When the (001) facet of Li₄PH [I4₁/a, no. 88] (12.1-Å-thick slab) is calculated with GGA-PBEsol, the conduction band minimum below the vacuum level is 2.1 eV.

When the (112̄0) facet of PbCdS₂ [R3̄m, no. 166] (8.0-Å-thick slab) is calculated with PBE+D3, the conduction band minimum below the vacuum level is 3.5 eV.

When the (010) facet of InGaAlAs₃ [Imm2, no. 44] (6.2-Å-thick slab) is calculated with PBE0@PBE, the conduction band minimum below the vacuum level is 4.2 eV.

We ran rev-vdW-DF2 on a sheet of MnBi2Se2Te2 [R3m] (2 layers) (remark: doubtful) and found that its conduction band minimum below the vacuum level is 4.1 eV.

When the (010) facet of anticotunnite rubidium sulphide (10.1-Å-thick slab) is calculated with PBE0@PBE, the conduction band minimum below the vacuum level is 0.8 eV.

We ran optB88-vdW on a sheet of BAs [P63/mmc] (1 layer) and found that its conduction band minimum below the vacuum level is 4.1 eV.

Experiment gives AlN (P63mc) an electron affinity of 1.9 eV. When the (10-10) surface of layered hexagonal AlN [P63/mmc] (8.6 Å film) is calculated with HSE06@PBE, the conduction band minimum below the vacuum level is 2.7 eV.

Measurements on the (110) surface of InP (F-43m) find an electron affinity of 4.38 eV (single crystal, (110) face, photoelectric threshold minus gap). When the (110) surface of zinc-blende InP [F-43m] (8.3 Å film) is calculated with GGA-PBE, the conduction band minimum below the vacuum level is 3.9 eV.

We ran PBE+D3(BJ) on a sheet of hexagonal GaTe [P63/mmc] (2 layers) and found that its conduction band minimum below the vacuum level is 4.1 eV.

When a (110) slab of TiSnS₄ (around 8 Å in thickness, indices relative to the ordered structure's axes, outermost S exchanged for Se) is calculated with LDA, the conduction band minimum below the vacuum level is 5.7 eV.

When a (110) slab of ordered Mg₀.₅Zn₀.₅O (around 8 Å thick, {100} surface in the parent cubic setting, substitutional Sn on the outermost Zn sites) is calculated with GGA-PBEsol, the conduction band minimum below the vacuum level is 2.8 eV.

When a sheet of Ga2TeSe is calculated with GGA-PBE (remark: doubtful), the conduction band minimum below the vacuum level is 3.7 eV.